Calculated properties

Zn4B2O7 (C2) was studied in r²SCAN, where its Zn 3d PDOS per atom integrated over occupied states equals 9.9, its centre of gravity of the occupied Zn 3d states with respect to the top of the valence band equals -4.64 eV, its B 2p PDOS per atom integrated over occupied states equals 1.0, its centre of gravity of the occupied B 2p states with respect to the top of the valence band equals -5.18 eV, its O 2p PDOS per atom integrated over occupied states equals 5.2 and its centre of gravity of the occupied O 2p states with respect to the top of the valence band equals -3.56 eV.
Within r²SCAN, Bi2Ag2Pd5 (C2/m) is found to have a Bi 6p PDOS per atom integrated over occupied states of 3.1 and a Bi 6p-band center vs. EF (occupied states) of -3.75 eV.
OsLa4Br4 (C2/c) was studied in r2SCAN+rVV10, where its Br 4p PDOS per atom integrated over occupied states equals 5.3 and its centre of gravity of the occupied Br 4p states with respect to the top of the valence band equals -5.23 eV.
GaCu3Pd12 (P4/mmm) was studied in r²SCAN, where its Pd 4d PDOS per atom integrated over occupied states equals 9.3, its Pd 4d-band center vs. EF (occupied states) equals -2.69 eV, its Cu 3d PDOS per atom integrated over occupied states equals 9.8, its Cu 3d-band center vs. EF (occupied states) equals -2.11 eV, its Ga 4s PDOS per atom integrated over occupied states equals 1.2 and its Ga 4s-band center vs. EF (occupied states) equals -6.90 eV.
Within r2SCAN+rVV10, Pb2TlCsBr6 (R3) is found to have a Cs 5p PDOS per atom integrated over occupied states of 6.0, a centre of gravity of the occupied Cs 5p states with respect to the top of the valence band of -7.63 eV, a Tl 6s PDOS per atom integrated over occupied states of 2.0, a centre of gravity of the occupied Tl 6s states with respect to the top of the valence band of -4.10 eV, a Tl 6p PDOS per atom integrated over occupied states of 0.7 and a Pb 6s PDOS per atom integrated over occupied states of 2.0.
Mg2Ni (I4/mmm) was studied in r²SCAN, where its Ni 3d PDOS per atom integrated over occupied states equals 9.1 and its Ni 3d-band center vs. EF (occupied states) equals -1.86 eV.
CrLaN3 (C2/c) was studied in r²SCAN, where its N 2p PDOS per atom integrated over occupied states equals 3.8 and its centre of gravity of the occupied N 2p states with respect to the top of the valence band equals -2.24 eV.
Within r²SCAN, BiGdF6 (Amm2) is found to have a Gd 5d PDOS per atom integrated over occupied states of 0.9, a centre of gravity of the occupied Gd 5d states with respect to the top of the valence band of -3.11 eV, a Gd 4f PDOS per atom integrated over occupied states of 7.0, a centre of gravity of the occupied Gd 4f states with respect to the top of the valence band of -1.72 eV, a Bi 6s PDOS per atom integrated over occupied states of 1.9 and a centre of gravity of the occupied Bi 6s states with respect to the top of the valence band of -6.82 eV.
alpha-argentic fluoride (Pbca) was studied in r²SCAN, where its Ag 4d PDOS per atom integrated over occupied states equals 9.3, its centre of gravity of the occupied Ag 4d states with respect to the top of the valence band equals -2.57 eV, its F 2p PDOS per atom integrated over occupied states equals 5.6 and its centre of gravity of the occupied F 2p states with respect to the top of the valence band equals -3.56 eV.
GdPb2SbO6 (C2/m) was studied in r²SCAN, where its Gd 4f PDOS per atom integrated over occupied states equals 7.1, its centre of gravity of the occupied Gd 4f states with respect to the top of the valence band equals -2.41 eV, its Sb 5s PDOS per atom integrated over occupied states equals 0.7, its centre of gravity of the occupied Sb 5s states with respect to the top of the valence band equals -7.80 eV, its Sb 5p PDOS per atom integrated over occupied states equals 1.1 and its centre of gravity of the occupied Sb 5p states with respect to the top of the valence band equals -4.56 eV.
Within r2SCAN+rVV10, C15H14ClN5O4 (C2/c) is found to have a N 2p PDOS per atom integrated over occupied states of 3.5, a centre of gravity of the occupied N 2p states with respect to the top of the valence band of -5.43 eV, a Cl 3p PDOS per atom integrated over occupied states of 1.4 and a centre of gravity of the occupied Cl 3p states with respect to the top of the valence band of -8.75 eV.
Within r²SCAN, ZnNi15Cr4 (P4/mmm) is found to have a Cr 3d PDOS per atom integrated over occupied states of 5.1, a Cr 3d-band center vs. EF (occupied states) of -2.47 eV, a Ni 3d PDOS per atom integrated over occupied states of 8.8, a Ni 3d-band center vs. EF (occupied states) of -2.13 eV, a Zn 3d PDOS per atom integrated over occupied states of 10 and a Zn 3d-band center vs. EF (occupied states) of -7.33 eV.
Within r²SCAN, SnAg3 (Fm-3m) is found to have an Ag 4d PDOS per atom integrated over occupied states of 9.8, an Ag 4d-band center vs. EF (occupied states) of -5.17 eV, a Sn 5s PDOS per atom integrated over occupied states of 1.7, a Sn 5s-band center vs. EF (occupied states) of -7.55 eV, a Sn 5p PDOS per atom integrated over occupied states of 3.3 and a Sn 5p-band center vs. EF (occupied states) of -3.35 eV.
ZnPd6Ba2P (R-3m) was studied in r²SCAN, where its Ba 5p PDOS per atom integrated over occupied states equals 6.0, its Ba 5p-band center vs. EF (occupied states) equals -13.51 eV, its Pd 4d PDOS per atom integrated over occupied states equals 9.5, its Pd 4d-band center vs. EF (occupied states) equals -2.60 eV, its Zn 3d PDOS per atom integrated over occupied states equals 10 and its Zn 3d-band center vs. EF (occupied states) equals -6.84 eV.
Ga2La3 (P4/mbm) was studied in r²SCAN, where its Ga 4p PDOS per atom integrated over occupied states equals 2.2 and its Ga 4p-band center vs. EF (occupied states) equals -1.24 eV.
Within r2SCAN+U, Ni6OF11 (Pm) is found to have a Ni 3d PDOS per atom integrated over occupied states of 8.1, a centre of gravity of the occupied Ni 3d states with respect to the top of the valence band of -2.35 eV, an O 2p PDOS per atom integrated over occupied states of 4.8, a centre of gravity of the occupied O 2p states with respect to the top of the valence band of -3.11 eV, a F 2p PDOS per atom integrated over occupied states of 5.7 and a centre of gravity of the occupied F 2p states with respect to the top of the valence band of -3.87 eV.
Within r²SCAN, AuPdV (C2/c) is found to have a V 3d PDOS per atom integrated over occupied states of 3.8, a V 3d-band center vs. EF (occupied states) of -1.59 eV, a Pd 4d PDOS per atom integrated over occupied states of 9.3, a Pd 4d-band center vs. EF (occupied states) of -3.06 eV, an Au 5d PDOS per atom integrated over occupied states of 9.6 and an Au 5d-band center vs. EF (occupied states) of -5.08 eV.
Within r²SCAN, AlGa6Ag3 (P-3m1) is found to have an Ag 4d PDOS per atom integrated over occupied states of 9.7, an Ag 4d-band center vs. EF (occupied states) of -5.48 eV, a Ga 4s PDOS per atom integrated over occupied states of 1.2, a Ga 4s-band center vs. EF (occupied states) of -5.87 eV, a Ga 4p PDOS per atom integrated over occupied states of 2.1 and a Ga 4p-band center vs. EF (occupied states) of -4.13 eV.
La4GeSb (P21/m) was studied in r²SCAN, where its Ge 4p PDOS per atom integrated over occupied states equals 3.0, its Ge 4p-band center vs. EF (occupied states) equals -1.55 eV, its Sb 5s PDOS per atom integrated over occupied states equals 1.5, its Sb 5s-band center vs. EF (occupied states) equals -9.21 eV, its Sb 5p PDOS per atom integrated over occupied states equals 3.7 and its Sb 5p-band center vs. EF (occupied states) equals -2.49 eV.
RhNiZrMg (F-43m) was studied in r²SCAN, where its Zr 4d PDOS per atom integrated over occupied states equals 3.2, its Zr 4d-band center vs. EF (occupied states) equals -2.75 eV, its Ni 3d PDOS per atom integrated over occupied states equals 8.9, its Ni 3d-band center vs. EF (occupied states) equals -2.02 eV, its Rh 4d PDOS per atom integrated over occupied states equals 8.5 and its Rh 4d-band center vs. EF (occupied states) equals -2.94 eV.
Within r²SCAN, Pt3La4 (R-3c) is found to have a La 5d PDOS per atom integrated over occupied states of 2.1, a La 5d-band center vs. EF (occupied states) of -2.48 eV, a La 4f PDOS per atom integrated over occupied states of 0.2, a La 4f-band center vs. EF (occupied states) of -2.59 eV, a Pt 5d PDOS per atom integrated over occupied states of 8.9 and a Pt 5d-band center vs. EF (occupied states) of -3.59 eV.
BiLa6O12 (R-3) was studied in r²SCAN, where its Bi 6p PDOS per atom integrated over occupied states equals 1.1, its Bi 6p-band center vs. EF (occupied states) equals -3.44 eV, its O 2p PDOS per atom integrated over occupied states equals 4.8 and its O 2p-band center vs. EF (occupied states) equals -1.29 eV.
Within r²SCAN, ordered Zr2.5Ti0.5Ru2 (P4/mmm) is found to have a Zr 4d PDOS per atom integrated over occupied states of 2.9, a Zr 4d-band center vs. EF (occupied states) of -2.48 eV, a Ti 3d PDOS per atom integrated over occupied states of 2.9, a Ti 3d-band center vs. EF (occupied states) of -0.99 eV, a Ru 4d PDOS per atom integrated over occupied states of 7.4 and a Ru 4d-band center vs. EF (occupied states) of -2.67 eV.
Ni3Hf2P3 (Pnma) was studied in r²SCAN, where its Hf 5d PDOS per atom integrated over occupied states equals 3.2, its Hf 5d-band center vs. EF (occupied states) equals -3.67 eV, its Ni 3d PDOS per atom integrated over occupied states equals 8.8, its Ni 3d-band center vs. EF (occupied states) equals -2.66 eV, its P 3p PDOS per atom integrated over occupied states equals 3.8 and its P 3p-band center vs. EF (occupied states) equals -5.08 eV.
Within r2SCAN+rVV10, Cu2Bi5Rb3S10 (Pnnm) is found to have a Rb 4p PDOS per atom integrated over occupied states of 6.0, a centre of gravity of the occupied Rb 4p states with respect to the top of the valence band of -11.13 eV, a Bi 6s PDOS per atom integrated over occupied states of 2.0, a centre of gravity of the occupied Bi 6s states with respect to the top of the valence band of -10.61 eV, a Bi 6p PDOS per atom integrated over occupied states of 2.2 and a Cu 3d PDOS per atom integrated over occupied states of 9.8.
Within r²SCAN, YSrF5 (P4/mmm) is found to have an Y 4d PDOS per atom integrated over occupied states of 0.9, a centre of gravity of the occupied Y 4d states with respect to the top of the valence band of -3.37 eV, a F 2p PDOS per atom integrated over occupied states of 5.7 and a centre of gravity of the occupied F 2p states with respect to the top of the valence band of -2.18 eV.
Within r²SCAN, AuAgMgBa2 (P4/nmm) is found to have a Ba 5p PDOS per atom integrated over occupied states of 6.0, a Ba 5p-band center vs. EF (occupied states) of -14.34 eV, an Ag 4d PDOS per atom integrated over occupied states of 9.9, an Ag 4d-band center vs. EF (occupied states) of -5.02 eV, an Au 5d PDOS per atom integrated over occupied states of 9.9 and an Au 5d-band center vs. EF (occupied states) of -4.83 eV.
InLaGe2 (P42mc) was studied in r²SCAN, where its La 5d PDOS per atom integrated over occupied states equals 2.2, its La 5d-band center vs. EF (occupied states) equals -2.60 eV, its La 4f PDOS per atom integrated over occupied states equals 0.2, its La 4f-band center vs. EF (occupied states) equals -1.56 eV, its In 5s PDOS per atom integrated over occupied states equals 1.2 and its In 5s-band center vs. EF (occupied states) equals -5.01 eV.
Hf(HPO4)2·H2O (P21/c) was studied in r2SCAN+rVV10, where its Hf 5d PDOS per atom integrated over occupied states equals 1.7, its centre of gravity of the occupied Hf 5d states with respect to the top of the valence band equals -3.76 eV, its H 1s PDOS per atom integrated over occupied states equals 0.4, its centre of gravity of the occupied H 1s states with respect to the top of the valence band equals -6.56 eV, its P 3p PDOS per atom integrated over occupied states equals 1.1 and its centre of gravity of the occupied P 3p states with respect to the top of the valence band equals -5.01 eV.
Sn4Ga3CuSr2 (P-4m2) was studied in r²SCAN, where its Sn 5s PDOS per atom integrated over occupied states equals 1.4, its Sn 5s-band center vs. EF (occupied states) equals -7.49 eV, its Sn 5p PDOS per atom integrated over occupied states equals 2.9 and its Sn 5p-band center vs. EF (occupied states) equals -3.12 eV.
Within r²SCAN, Zn2AgNi (R-3m) is found to have a Ni 3d PDOS per atom integrated over occupied states of 9.0, a Ni 3d-band center vs. EF (occupied states) of -1.55 eV, an Ag 4d PDOS per atom integrated over occupied states of 9.9, an Ag 4d-band center vs. EF (occupied states) of -5.37 eV, a Zn 3d PDOS per atom integrated over occupied states of 10 and a Zn 3d-band center vs. EF (occupied states) of -7.60 eV.
Cu3Zn4Ga (Pmma) was studied in r²SCAN, where its Cu 3d PDOS per atom integrated over occupied states equals 9.8, its Cu 3d-band center vs. EF (occupied states) equals -3.51 eV, its Zn 3d PDOS per atom integrated over occupied states equals 10, its Zn 3d-band center vs. EF (occupied states) equals -8.00 eV, its Ga 4s PDOS per atom integrated over occupied states equals 1.5 and its Ga 4s-band center vs. EF (occupied states) equals -7.32 eV.